Computed values

Task: estimate the harmonic transition-state theory on optB88-vdW//rev-vdW-DF2 result for the dissociation of adsorbed CHCHC(O)CHC into adsorbed CCHC(O)CHC and H on Ru(0001) (remark: the same calculation in rev-vdW-DF2 missed its lab check on barriers).
Answer: log10 of the forward rate constant in s⁻¹ (200 °C) 10.9, log10 of the forward rate constant in s⁻¹ (300 °C) 11.3, log10 of the forward rate constant in s⁻¹ (400 °C) 11.6 and log10 of the backward rate constant in s⁻¹ (300 °C, per site at unit coverages) 8.4

Q: What does harmonic transition-state theory on r2SCAN+rVV10//rev-vdW-DF2 give for decomposition of adsorbed CHC(O)O to adsorbed CO$_2$ and adsorbed CH on the Rh(111) surface (remark: the same calculation in rev-vdW-DF2 missed its lab check on barriers; the slab's lower magnetic state isn't used)?
A: The log10 of the forward rate constant in s⁻¹ (200 °C) is 9.7, the log10 of the forward rate constant in s⁻¹ (300 °C) is 10.3, the log10 of the forward rate constant in s⁻¹ (400 °C) is 10.7 and the log10 of the backward rate constant in s⁻¹ (300 °C, per site at unit coverages) is 1.9.

Q: What does harmonic transition-state theory on optB88-vdW//rev-vdW-DF2 give for the elementary step BN(C(CH$_3$)(NCH$_3$))(CH$_3$)* → B* + Me-amd* over Ir(111) (Me-amd: N,N'-dimethylacetamidinate) (remark: the same calculation in rev-vdW-DF2 missed its lab check on barriers)?
A: The log10 of the forward rate constant in s⁻¹ (200 °C) is -2.9, the log10 of the forward rate constant in s⁻¹ (300 °C) is -0.2, the log10 of the forward rate constant in s⁻¹ (400 °C) is 1.7 and the log10 of the backward rate constant in s⁻¹ (300 °C, per site at unit coverages) is 7.4.

Task: estimate the harmonic transition-state theory on rev-vdW-DF2 result for the dissociation of adsorbed C2 into 2 C adatoms on Mo(321) (remark: this method missed its lab check on barriers).
Answer: log10 of the forward rate constant in s⁻¹ (200 °C) -3.6, log10 of the forward rate constant in s⁻¹ (300 °C) -0.7, log10 of the forward rate constant in s⁻¹ (400 °C) 1.4 and log10 of the backward rate constant in s⁻¹ (300 °C, per site at unit coverages) 1.9

Task: estimate the harmonic transition-state theory on rev-vdW-DF2 result for the bond scission of adsorbed SiClCH3 that gives CH3* and SiCl* on Si-terminated MoSi2(112) with the tetragonal crystal structure (remark: this method missed its lab check on barriers).
Answer: log10 of the forward rate constant in s⁻¹ (200 °C) -0.4, log10 of the forward rate constant in s⁻¹ (300 °C) 1.9 and log10 of the forward rate constant in s⁻¹ (400 °C) 3.5

Q: What does harmonic transition-state theory on rev-vdW-DF2 give for the reaction Mo(N(CH3)2)2* + H* → Mo(N(CH3)2)* + HN(CH3)2* on Mo/N-terminated β-Mo2N(001) (remark: this method missed its lab check on barriers; the saddle is only one stage's, and another may be higher; DFT didn't follow the whole path)?
A: The log10 of the forward rate constant in s⁻¹ (200 °C, per site at unit coverages) is -5.2, the log10 of the forward rate constant in s⁻¹ (300 °C, per site at unit coverages) is -2.0, the log10 of the forward rate constant in s⁻¹ (400 °C, per site at unit coverages) is 0.3 and the log10 of the backward rate constant in s⁻¹ (300 °C, per site at unit coverages) is 7.9.